Calculations on tetragonal CoFeS$_2$ (P$\bar{4}$m2) (on the lattice of MnCoS2) with DFT (LDA) yield a DOS within ~0.2 eV of E$_F$ of 0.465 states/eV per atom and a mean Fermi speed of 3.555 10⁵ m/s.
Calculations on Zn7Se6Te (R3m) with MACE-MPA-0 (machine-learned potential) (remark: without LO-TO splitting) yield a maximum zone-center phonon frequency (no LO-TO splitting) of 226 cm⁻¹.